dimerized Si(100) (2×1) with a monolayer of F, one on each dimer atom, Si atom (in Cl2HSi; bonded to H and 2 Cl, and to F of the surface) of reacted SiHCl3 (split into Cl2FHSi (with F from the slab, with no bond to the surface) and Cl (on Si)), at a coverage of 0.85/nm²
functional: HSE06 ΔSCF on r2SCAN+rVV10 geometries
remark: its lab check passed, but had no case like this; other products may be lower
BE(Si 2p3/2) relative to E_vac of the surface prior to adsorption (single-line experimental calibration): 109.09 eV
EB(Si 2p3/2) − EB(substrate Si 2p3/2): 3.37 eV

bare β-Si3N4(0001), surface Si atom (bonded to 3 N, and to C of the adsorbate; 0.2 Å below the adsorbate-free surface's top heavy atom; Si-N 1.62 to 1.88 Å, Si-adsorbate C 1.92 Å) beside reacted SiMe3(NMe2) (split into C4H11NSi (on N and Si), H (on N) and CH3 (on Si)), coverage 0.67 per nm²
functional: PBEsol ΔSCF on r2SCAN+rVV10 geometries
remark: its lab check passed, but had no case like this; the surface is metastable, as it has a lower form; other products may be lower
BE(Si 2p3/2) relative to E_vac of the surface prior to adsorption (single-line experimental calibration): 106.21 eV
EB(Si 2p3/2) − EB(substrate Si 2p3/2): -0.52 eV